| Formula | Case | Method | Remark | Result |
|---|---|---|---|---|
| a-InGaZnO4 | O atom (of a hydroxyl; neighbours In at 2.18 Å (which has 5 O), In at 2.23 Å (6 O), In at 2.52 Å (6 O); H at 0.970 Å; 0.97 Å from the defect) at interstitial H (charge +1; as a hydroxyl; nearest metals In at 2.6 Å, In at 2.6 Å, In at 2.8 Å, Ga at 3.3 Å and In at 3.3 Å), 1 eV broadening applied, energy calibrant: measured ZnO peak | r2SCAN with half a core hole | such values missed their lab check; a learned potential made the glass | onset of the O K-edge absorption (where the cross-section reaches 0.25 Mb) 533.57 eV; centroid of the O K-edge absorption (over 528 to 548 eV) 539.90 eV; peak energy of the O K-edge absorption (1st of 4 peaks) 536.1 eV; peak energy of the O K-edge absorption (2nd of 4 peaks) 539.6 eV; peak energy of the O K-edge absorption (3rd of 4 peaks) 543.3 eV; peak energy of the O K-edge absorption (4th of 4 peaks) 546.1 eV |
| amorphous In-Zn-O with In:Zn = 1:1 | O atom (of a hydroxyl; neighbours Zn at 2.04 Å (which has 4 O), In at 2.21 Å (6 O), In at 2.25 Å (6 O); H at 1.008 Å; 1.01 Å from the defect) at interstitial H (charge +1; as a hydroxyl; nearest metals In at 2.3 Å, Zn at 2.5 Å, In at 2.6 Å, In at 2.6 Å and In at 2.9 Å), 1 eV broadening applied, energy calibrant: measured ZnO peak | r2SCAN with a full core hole | such values missed their lab check; a learned potential made the glass | onset of the O K-edge absorption (where the cross-section reaches 0.25 Mb) 533.21 eV; centroid of the O K-edge absorption (over 528 to 548 eV) 539.14 eV; peak energy of the O K-edge absorption (1st of 2 peaks) 534.6 eV; peak energy of the O K-edge absorption (2nd of 2 peaks) 539.8 eV |
| a-In–Ga–Zn–O with cation ratio In:Ga:Zn = 4:2:3 | mean spectrum of 8 random O atoms, quenched structure 3, no defects, broadening of 1 eV, energy axis shifted so the ZnO peak matches experiment | r2SCAN with half a core hole | such values missed their lab check; a learned potential made the glass | onset of the O K-edge absorption (where the cross-section reaches 0.25 Mb) 531.99 eV; centroid of the O K-edge absorption (over 528 to 548 eV) 538.83 eV; peak energy of the O K-edge absorption (1st of 2 peaks) 535.6 eV; peak energy of the O K-edge absorption (2nd of 2 peaks) 538.4 eV |
| a-In–Ga–Zn–O with cation ratio In:Ga:Zn = 2:1:2 | O atom (neighbours Ga at 1.83 Å (which has 4 O), Ga at 1.83 Å (4 O), In at 2.14 Å (6 O)), quenched structure 3, no defects, broadening of 1 eV, energy axis shifted so the ZnO peak matches experiment | LAK with a full core hole on r2SCAN geometries | such values missed their lab check; a learned potential made the glass | onset of the O K-edge absorption (where the cross-section reaches 0.25 Mb) 532.84 eV; centroid of the O K-edge absorption (over 528 to 548 eV) 538.88 eV; peak energy of the O K-edge absorption (1st of 2 peaks) 535.0 eV; peak energy of the O K-edge absorption (2nd of 2 peaks) 537.8 eV |
| amorphous In-Ga-Zn oxide (In:Ga:Zn = 5:1:6) | O atom (neighbours In at 2.15 Å (which has 6 O), In at 2.17 Å (5 O), In at 2.22 Å (6 O), Zn at 2.34 Å (5 O)), defect-free, quenched sample 1, 1 eV broadening, energy scale calibrated to ZnO's measured peak | r2SCAN with half a core hole | such values missed their lab check; a learned potential made the glass | onset of the O K-edge absorption (where the cross-section reaches 0.25 Mb) 530.89 eV; centroid of the O K-edge absorption (over 528 to 548 eV) 538.06 eV; peak energy of the O K-edge absorption (1st of 3 peaks) 533.0 eV; peak energy of the O K-edge absorption (2nd of 3 peaks) 537.2 eV; peak energy of the O K-edge absorption (3rd of 3 peaks) 538.7 eV |
| a-In–Ga–Zn–O with cation ratio In:Ga:Zn = 1:3:2 | O atom (neighbours Ga at 1.88 Å (which has 4 O), Ga at 1.91 Å (4 O), Zn at 2.00 Å (5 O), In at 2.30 Å (5 O)), quenched structure 3, no defects, broadening of 1 eV, energy axis shifted so the ZnO peak matches experiment | LAK with a full core hole on r2SCAN geometries | such values missed their lab check; a learned potential made the glass | onset of the O K-edge absorption (where the cross-section reaches 0.25 Mb) 532.89 eV; centroid of the O K-edge absorption (over 528 to 548 eV) 538.79 eV; peak energy of the O K-edge absorption (1st of 4 peaks) 534.7 eV; peak energy of the O K-edge absorption (2nd of 4 peaks) 537.2 eV; peak energy of the O K-edge absorption (3rd of 4 peaks) 544.1 eV; peak energy of the O K-edge absorption (4th of 4 peaks) 546.8 eV |
| amorphous Ga2O3 | O atom (neighbours Ga at 1.85 Å (which has 4 O), Ga at 1.95 Å (6 O), Ga at 2.00 Å (6 O)), defect-free, quenched sample 2, 1 eV broadening, energy scale calibrated to ZnO's measured peak | LAK with a full core hole on r2SCAN geometries | such values missed their lab check; a learned potential made the glass | onset of the O K-edge absorption (where the cross-section reaches 0.25 Mb) 532.71 eV; centroid of the O K-edge absorption (over 528 to 548 eV) 538.68 eV; peak energy of the O K-edge absorption (1st of 3 peaks) 534.4 eV; peak energy of the O K-edge absorption (2nd of 3 peaks) 537.6 eV; peak energy of the O K-edge absorption (3rd of 3 peaks) 539.2 eV |